{"compound": "chalcopyrite MgSiN2", "space_group": "I-42d", "system": "(110) surface, 9.8 Å film", "method": "GGA-PBEsol", "electron affinity [eV]": 2.73}
{"compound": "zinc-blende GaAs", "space_group": "F-43m", "system": "(110) surface, 10.0 Å film", "method": "PBE+D3(BJ)", "electron affinity [eV]": 4.15, "lab value": "electron affinity 4.07 eV (single crystal, (110) face, photoelectric threshold minus gap)"}
{"compound": "SnPt2S6", "space_group": "P-31m", "system": "sheet, 2 layers", "method": "r2SCAN+D3(BJ)", "electron affinity [eV]": 4.65}
{"compound": "In4NPAs2", "space_group": "R3m", "system": "(11-20) slab, film thickness 4.1 Å", "method": "r²SCAN", "electron affinity [eV]": 3.69}
{"compound": "PdSeO3", "space_group": "P21/m", "system": "sheet, 1 layer", "method": "rev-vdW-DF2", "electron affinity [eV]": 4.33}
{"compound": "BaSrF2Cl2", "space_group": "Imma", "system": "(110) surface, 8.6 Å film", "method": "GGA-PBE", "electron affinity [eV]": 1.37}
{"compound": "platinum sulfide (PtS2)", "space_group": "P-3m1", "system": "2D form, number of layers: 2", "method": "DFT-LDA", "electron affinity [eV]": 4.95}
{"compound": "3R-WS2", "space_group": "R3m", "system": "sheet, 2 layers", "method": "HSE", "remark": "doubtful", "electron affinity [eV]": 3.64}
{"compound": "Si2GeN4", "space_group": "P21/m", "system": "(010) slab, film thickness 7.5 Å", "method": "HSE06@PBE", "electron affinity [eV]": 4.54}
{"compound": "Ga3SeS2", "space_group": "C2/m", "system": "2D form, number of layers: 3", "method": "RPBE+D4", "electron affinity [eV]": 3.66}
{"compound": "monoclinic ZrO2", "space_group": "P21/c", "system": "(001) slab, film thickness 7.8 Å", "method": "GGA-PBE", "electron affinity [eV]": 3.32, "lab value": "ZrO2 (phase not stated): electron affinity 2.4 eV"}
{"compound": "ordered PbSe0.5S0.5", "space_group": "P4/mmm", "system": "(110) slab, film thickness 12.2 Å", "method": "GGA-PBE", "electron affinity [eV]": 3.33}
{"compound": "zinc-blende Si0.5Ge0.5", "space_group": "F-43m", "system": "(110) slab, hydrogen-terminated film, 15.9 Å thick", "method": "GGA-PBE", "electron affinity [eV]": 3.55}
{"compound": "MgCd2S2Se", "space_group": "P3m1", "system": "(11-20) surface, 6.3 Å film", "method": "GGA-PBE", "electron affinity [eV]": 3.94}
{"compound": "lithium tin nitride (Li2SnN2)", "space_group": "P-3m1", "system": "(10-11) slab, film thickness 5.0 Å", "method": "HSE06@PBE", "electron affinity [eV]": 1.82}
{"compound": "LaCuOS", "space_group": "P4/nmm", "system": "(100) slab, film thickness 3.9 Å", "method": "DFT-LDA", "electron affinity [eV]": 3.21}